First-principles data

Calculations on a (101)-oriented LaYSe3 surface (Pnma) (terminated by La (out of LaSe2) over 2 Se (out of LaSe2) and Se, from the bulk band edges) with hybrid DFT (HSE06) yield an EA of 3.60 eV.